First-principles data

We ran r2SCAN+rVV10 on Fe4Ga3 (#139) and found that its volume is 12.8 Å³ per atom.